Calculated properties

[r2SCAN ΔSCF on r2SCAN+rVV10 geometries] pristine (010) facet of Pnma NiSi (smallest lattice constant b), Cl atom (bonded to Ta, and to Ni of the surface; Cl-Ta 2.44 Å, Cl-surface Ni 2.31 Å) of intact adsorbed TaCl5, at a coverage of 0.89/nm² (remark: its lab check passed, but had no case like this; the thin slab distorts; the surface is metastable, as it has a lower form; at best metastable, as a reacted form is lower): Fermi-referenced Cl 2p3/2 XPS binding energy calibrated to a single measured peak = 198.79 eV
[r2SCAN+rVV10] Hf₀.₅Zr₀.₅O₂:Ge (6.25 cat%) in the monoclinic P21/c phase, +2% biaxial strain relative to the polar phase's (001) plane, lowest-energy orientation for this phase, one Hf₁₅Zr₁₅Ge₂O₆₄ SQS cell: mass per unit volume = 7.799 g/cm^3, effective polar-mode frequency = 339 cm^-1
[r2SCAN+rVV10] amorphous TiO₂ surface with an OH density of 4.1 nm⁻², reaction O-H* + Ru(tmm)(CO)3 → O-Ru(CO)3(tmm·H)* (Ru(tmm)(CO)3 = tricarbonyl(trimethylenemethane)ruthenium) at a full inhibitor layer of bis(dimethylamino)dimethylsilane (bound by SiMe2(NMe2)2 + H* → SiC4H12N* + C2H7N; 2.0 per nm²), simulation cell cross-section 1.46 nm² (remark: an unconfirmed saddle; one patch of a glass that a learned potential made): atoms-in-molecules (AIM) charge of the reacting O atom at the transition state = -1.18 e, atoms-in-molecules (AIM) charge of the reacting H atom at the transition state = 0.29 e, atoms-in-molecules (AIM) charge of the reacting Ru atom at the transition state = 0.96 e, atoms-in-molecules (AIM) charge of the reacting C atom at the transition state = -0.23 e
[HSE06 + transition-state theory with r2SCAN prefactors] an O vacancy holding two H in amorphous InGaZnO4 of low density (4.75 g/cm³), mean over sites (remark: a learned potential made the glass; not checked against measurements; a larger cell would probably lower r2SCAN's barrier at some sites): log₁₀(k/s⁻¹), 2 M–H → H₂ via the lowest barrier, charge state 0, 100 °C = -3.5, log₁₀(k/s⁻¹), 2 M–H → H₂ via the lowest barrier, charge state 0, 250 °C = 1.3, log₁₀(k/s⁻¹), 2 M–H → H₂ via the lowest barrier, charge state 0, 400 °C = 4.1
[r2SCAN with spin–orbit coupling] Hf2Ga3 [Fdd2], r2SCAN structure, axes c < a < b: areal ballistic conductance for transport normal to the (111) plane = 0.449 ×10¹⁵ S/m²
[ωB97M-V//ωB97X-D3(BJ)] dissociative electron attachment to gas-phase SnF₂(NH₂) forming NH₂⁻ and SnF₂ (remark: not checked against measurements): thermodynamic threshold energy at 0 K = 0.36 eV
[B3LYP-D4/C-PCM] first transition state in the aqueous cleavage of the Zn-O bond of Zn(OH)(H2O)2-OZn(OH)(H2O)2 (a cluster model of an oxide of In, Ga, Zn or Sn, such as IGZO or ITO) by HF, 3 further explicit waters, etchant at 1 mol/L, a path on which the metal first binds the new group; at this point: Zn-F forms: Zn-O bond distance (bond to the leaving group) = 1.944 Å, imaginary frequency (absolute value) = 108 cm^-1, d(Zn–F) of the forming bond = 2.598 Å, entering group–reaction centre–leaving group angle = 87 degrees
[a mean-field microkinetic model on r2SCAN+rVV10//rev-vdW-DF2 (worse than guessing on published processes)] thermal ALD of CuAl2 on Al-terminated θ-CuAl2(001) from Cu(P(CH3)3)Cp, then Al(CH3CH(CH2)CH3)3, doses: 10 Pa for 2 s then 100 Pa for 10 s, with 5 s purges (remark: this model missed its lab check; the precursor already loosens a ligand as it lands; the model has no sink for the precursor's carbon, so any that stays limits growth; saturation is unsure, as dense layers rebuild the surface; the cycles deposit an excess of the co-reactant's metal, off the film's composition, with solid Al4C3 favoured; the co-reactant alone keeps depositing its own metal; may be a numerical spike): net growth per cycle (GPC) of Al at 400 °C = 6.5e+06 atoms/nm², net growth per cycle (GPC) of Cu at 400 °C = 1.3 atoms/nm²
[r2SCAN] wurtzite GaN [P63mc], As on N's site next to F on N's site, charge +2: Bader atomic charge at a single Ga site (distance to defect centre: 3.6 Å) = 1.64 e, Bader atomic charge at a single N site (distance to defect centre: 3.9 Å) = -1.62 e, mean QTAIM charge q(N) of 2 atoms 4.1 Å from the centre of the defect = -1.60 e, mean QTAIM charge q(N) of 2 atoms 4.5 Å from the centre of the defect = -1.60 e
[r2SCAN] zinc blende InP [F4̄3m], substitutional gold on the indium site, total magnetic moment 1 μB for q = -1 and 0 μB for q = -2 (remark: such values missed their lab check): relaxation energy in charge state -1, from the equilibrium geometry of charge state -2 = 0.11 eV, S (q = -1, from the q = -2 geometry) = 8.4, effective phonon energy ħΩ in charge state -1, along the -1/-2 configuration coordinate = 11 meV, relaxation energy in charge state -2, from the equilibrium geometry of charge state -1 = 0.12 eV, S (q = -2, from the q = -1 geometry) = 8.8, effective phonon energy ħΩ in charge state -2, along the -1/-2 configuration coordinate = 11 meV
[r2SCAN-D4//ωB97X-D3(BJ)] the gas-phase dissociative ionization e⁻ + Ru(C6H6)(cod) → Ru(cod) + C6H6⁺ + 2 e⁻, cod: 1,5-cyclooctadiene (remark: not checked against measurements): thermodynamic threshold energy at 0 K = 11.46 eV
[RPBE//r2SCAN+rVV10] bare Ge(100)-p(2×2) buckled-dimer surface, etch step CHF3(g) → CHF2 (on 1 Ge) + F (on 1 Ge) (CHF3 breaking its C-F bond), 1.28 nm^2 surface supercell (remark: not checked against measurements): adsorption energy before reaction (negative if bound) = 0.18 eV, energy of reaction, separated reactants to product = -0.74 eV